DFT results

crystal & space group & theory & remark & E$_{form}$ [eV/atom] \\
\hline
ordered Ta$_{0.4}$Nb$_{0.6}$N & P-6m2, no. 187 & PBEsol & - & -1.37 \\
SrPbTi$_2$O$_6$ & Pmm2, no. 25 & rSCAN & doubtful: it includes the strain energy of another functional's geometry & -3.02 \\
ordered SnS$_{0.5}$Se$_{1.5}$ & P3m1, no. 156 & PET-OMAD-S (machine-learned potential) & doubtful: it includes the strain energy of another functional's geometry & -0.36 \\
GdCoGe & Pnma, no. 62 & PBE+U & - & -0.59 \\